First-principles data

| formula | symmetry | system | method | remark | result |
|---|---|---|---|---|---|
| Rb₂CuTaSe₄ | Fddd | vacant Cu site (Va_Cu) | r²SCAN+rVV10 with HSE06 band edges | further charges may be stable | (0/−) thermodynamic transition level above the valence band edge 0.65 eV; (0/−) thermodynamic transition level below the conduction band edge 2.26 eV |
| melilite-type Ba₂MgSi₂O₇ | - | vacant O site (Va_O), site 4e at 0.36 0.86 0.75 | r²SCAN with HSE06 band edges | further charges may be stable; From another starting structure this defect rearranged the whole cell, so a lower form exists, its energies are upper limits, and its levels may be wrong | (+/0) thermodynamic transition level above the valence band edge 3.14 eV; (+/0) thermodynamic transition level below the conduction band edge 3.13 eV |
| Ba3Sn2 | P43212 | In on Sn's site | DD-RSH-CAM | - | (+/0) thermodynamic transition level above the valence band edge 0.14 eV; (+/0) thermodynamic transition level below the conduction band edge 0.52 eV; (0/−) thermodynamic transition level above the valence band edge 0.29 eV; (0/−) thermodynamic transition level below the conduction band edge 0.37 eV |
| MgO | Fm3̄m | F-H pair (F_O–Hᵢ) | r2SCAN meta-GGA | - | (2+/0) thermodynamic transition level above the valence band edge 2.87 eV |
| Cu₂ZnIn₂S₅ | Cm | In on the Zn site (In_Zn) | r²SCAN with HSE06 band edges | - | (+/0) thermodynamic transition level above the valence band edge 1.14 eV; (+/0) thermodynamic transition level below the conduction band edge 0.02 eV |
| SrLaGaO₄ | I4mm | substitutional Mg on the La site (Mg_La) | r²SCAN with HSE06 band edges | further charges may be stable | (0/−) thermodynamic transition level above the valence band edge 1.58 eV; (0/−) thermodynamic transition level below the conduction band edge 3.20 eV |
| Ga₅As₃S₃ | Pmm2 | substitutional Mg on the Ga site (Mg_Ga), site 2g at 0 0.35 0.03 | DD-RSH-CAM | further charges may be stable | (0/−) thermodynamic transition level above the valence band edge 0.40 eV; (0/−) thermodynamic transition level below the conduction band edge 1.58 eV |
| Ruddlesden–Popper Nd₂Ti₂O₅S₂ | - | vacant O site (Va_O), site 8g at 0 0.5 0.1 | HSE06 hybrid DFT | further charges may be stable; 4f levels left out | (2+/+) thermodynamic transition level above the valence band edge 1.56 eV; (2+/+) thermodynamic transition level below the conduction band edge 0.47 eV; (+/0) thermodynamic transition level above the valence band edge 1.98 eV; (+/0) thermodynamic transition level below the conduction band edge 0.05 eV |
| Ba₂Si₃O₈ | P2₁ | substitutional As on the Si site (As_Si), site 2a at 0.15 0.02 0.39 | r²SCAN with HSE06 band edges | - | (+/−) thermodynamic transition level above the valence band edge 3.59 eV; (+/−) thermodynamic transition level below the conduction band edge 2.69 eV |
| Ag₂W₂O₇ | P1̄ | substitutional Ta on the W site (Ta_W), site 2i at 0.23 0.79 0.05 | HSE06 hybrid DFT | further charges may be stable | (0/−) thermodynamic transition level above the valence band edge 0.42 eV; (0/−) thermodynamic transition level below the conduction band edge 2.44 eV |
| orthorhombic CaTiO₃ | Pnma | vacant Ca site (Va_Ca) | r²SCAN with HSE06 band edges | By its imaginary polar vibration the perfect crystal would distort at 0 K, and these numbers are for the undistorted form | (4+/3+) thermodynamic transition level above the valence band edge 0.59 eV; (4+/3+) thermodynamic transition level below the conduction band edge 3.34 eV; (3+/2+) thermodynamic transition level above the valence band edge 1.02 eV; (3+/2+) thermodynamic transition level below the conduction band edge 2.90 eV; (2+/2−) thermodynamic transition level above the valence band edge 1.09 eV; (2+/2−) thermodynamic transition level below the conduction band edge 2.83 eV |
| KBi2CuS4 | Cmc21 | interstitial H | r²SCAN with HSE06 band edges | further charges may be stable | (+/−) thermodynamic transition level above the valence band edge 1.44 eV; (+/−) thermodynamic transition level below the conduction band edge 0.06 eV |
| Cd2ZnSe3 | Imm2 | Li on Zn's site | r²SCAN+rVV10 with HSE06 band edges | further charges may be stable | (0/−) thermodynamic transition level above the valence band edge 0.11 eV; (0/−) thermodynamic transition level below the conduction band edge 1.60 eV |
| wurtzite CdTe | P6₃mc | Te on the Cd site (Te_Cd) | DD-RSH-CAM | further charges may be stable | (2+/+) thermodynamic transition level above the valence band edge 0.28 eV; (2+/+) thermodynamic transition level below the conduction band edge 1.75 eV; (+/0) thermodynamic transition level above the valence band edge 0.60 eV; (+/0) thermodynamic transition level below the conduction band edge 1.43 eV; (0/2−) thermodynamic transition level above the valence band edge 1.67 eV; (0/2−) thermodynamic transition level below the conduction band edge 0.36 eV |
| InGaZnO4 | P2/m | Al on Ga's site next to N on O's site, an ordered alloy | HSE06 hybrid DFT | Al_Ga–N_O(+5) may not be converged; Al_Ga–N_O(+4) has rearranged away from the named sites; Al_Ga–N_O(+4) may not be converged | (5+/4+) thermodynamic transition level above the valence band edge 0.12 eV; (5+/4+) thermodynamic transition level below the conduction band edge 2.86 eV |
| Bi2Te2O5(TeO3)2 | P21/c | N on O's site, site 4e at 0.37 0.52 0.04 | r²SCAN with HSE06 band edges | - | (3+/2+) thermodynamic transition level above the valence band edge 0.95 eV; (3+/2+) thermodynamic transition level below the conduction band edge 3.11 eV |